DFT-HSE06 run on Al1 Ir1 Sc2 [Fm-3m], tantalum at the scandium position (Ta_Sc), 1-in-16 replacement finished: energy of substitution = 1.19 eV
DFT (LDA) run on Co3 Zn1 [P4/mmm], (110)-oriented surface, thickness t = 5.3 Å finished: N(E) within ~0.2 eV of EF = 1.525 states/eV per atom, maximum local spin moment = 1.865 μB
DFT-HSE06 run on C1 Ga6 Nb10 [P-31m], titanium at the niobium position (Ti_Nb) (site 1 of 3), 1-in-30 replacement finished: N(E) within ~0.4 eV of EF = 0.457 states/eV per atom
r²SCAN0 run on Ag1 Mg1 P1 [F-43m], neutral phosphorus-on-magnesium antisite (P_Mg), calculated in a cell of 24 atoms finished: theoretical widest gap in the density of states around EF = 0.532 eV, theoretical energy separation between the highest filled and lowest empty states = 0.000 eV
DFT-r2SCAN run on D019 Fe3Ga, cobalt at the gallium position (Co_Ga), 1-in-6 replacement finished: N(E) within ~0.4 eV of EF = 0.705 states/eV per atom, spin polarisation near the Fermi level = -55.12 %, net spin magnetic moment per cell = 47.99 μB, maximum local spin moment = 2.775 μB
DFT-HSE06 run on CsScGeBr6 [P312], (11-20) surface, 3.5 Å film finished: theoretical band gap = 3.68 eV
DFT-PBEsol run on S2 Se1 Y3 [P-3m1], neutral yttrium vacancy (V_Y) (next to 6 S), calculated in a cell of 24 atoms finished: N(E) within ~0.4 eV of EF = 0.400 states/eV per atom
DFT-HSE06 run on Ag4 La1 [Cmcm] (remark: doubtful: it includes the strain energy of another functional's geometry) finished: ΔHf = -0.13 eV atom⁻¹
vdW-DF2 run on Sc3RuCo2Sn3 [P-62m], (10-10) surface, 19.2 Å film finished: vacuum work function = 3.74 eV
DFT-r2SCAN run on LaCu2P2 [I4/mmm], (100) surface, 7.7 Å film finished: specific surface energy = 1.13 J/m2
DFT-HSE06 run on Mg2 O4 Si1 [I-42d], neutral native silicon interstitial (Si_i), calculated in a cell of 56 atoms finished: greatest distance moved by any host atom = 1.074 Å
DFT-PBEsol run on Rh3 Sn1 Sr2 [R-3m], barium at the strontium position (Ba_Sr), 1-in-8 replacement finished: energy of substitution = 0.23 eV
DFT-PBEsol run on Ca5Pd4Ag [P4/mmm], (101) surface, 13.7 Å film finished: vacuum work function = 3.42 eV
DFT-HSE06 run on Cd2 Mg1 Te6 Zn3 [Pm], gallium at the zinc position (Ga_Zn) (site 3 of 3), 1-in-12 replacement finished: theoretical widest gap in the density of states around EF = 1.044 eV, maximum local spin moment = 0.190 μB
MACE-MPA-0 (machine-learned potential) run on Pb8 S1 Se1 Te6 [P-1] finished: ΔHf = -0.45 eV atom⁻¹
DFT-HSE06 run on H4 Mg2 Ru1 [Cmcm] finished: theoretical widest gap in the density of states around EF = 1.632 eV, theoretical energy separation between the highest filled and lowest empty states = 1.632 eV
DFT-HSE06 run on Al3 Cu4 Zn1 [Pmma], neutral zinc-on-copper antisite (Zn_Cu) (site 2 of 2), calculated in a cell of 32 atoms finished: N(E) within ~0.4 eV of EF = 0.158 states/eV per atom
DFT-r2SCAN run on In1 Sc2 Zr1 [I-4m2], (100)-oriented surface, thickness t = 6.5 Å finished: specific surface energy = 1.40 J/m2
DFT-PBEsol run on Cu3Au-type Pt3In, arsenic at the indium position (As_In), doped with 25% arsenic finished: N(E) within ~0.4 eV of EF = 0.565 states/eV per atom
r²SCAN+rVV10 run on In1 S6 Ti3 [P-3m1], phosphorus at the sulfur position (P_S) (site 1 of 3), 1-in-18 replacement finished: N(E) within ~0.4 eV of EF = 0.319 states/eV per atom
DFT-HSE06 run on TaSi6C7 [R3m] (remark: doubtful: the average over energy may be far from the value at the Fermi level itself, and can even change the other way) finished: N(E) within ~0.4 eV of EF = 0.114 states/eV per atom
DFT-HSE06 run on double perovskite In2MnNiO6 finished: V/N = 10.3 Å³ per atom
PBEsol+D3(BJ) run on As1 Ga2 In3 Sb4 [Cm], (010)-oriented surface, thickness t = 6.7 Å finished: E_vac − E_VBM = 4.63 eV
DFT-PBEsol run on C4 Si1 Ta2 Zr1 [P3m1], (11-20)-oriented surface, thickness t = 8.4 Å finished: mean nearest-neighbour (NN) spacing = 1.981 Å, film thickness measured between the outermost atomic centers = 7.283 Å, minimum distance between any two atoms = 1.802 Å